Computed values

Pd3 Pt1 Te8 (P-3m1) by PET-OMat-S (machine-learned potential) (remark: without LO-TO splitting) → highest optical phonon frequency at Γ 180 1/cm
N2 Sc1 Zr1 (R-3m) by r2SCAN+D3(BJ)-ATM → D(E) averaged from about 0.4 eV below to about 0.4 eV above E_F 0.223 states/eV per atom